Simulation summary

Calculations on a Zn atom (neighbours O at 1.92, 1.97, 1.99 and 2.03 Å; nearest metal Zn at 2.96 Å) in a-InGaZnO4 (cooling rate 270 K/ps) (defect-free, quenched sample 3) with LAK ΔSCF on r²SCAN geometries (remark: not checked against measurements; a learned potential made the glass) yield a Zn 2p BE shift vs. mean Zn BE of the defect-free film of -0.04 eV.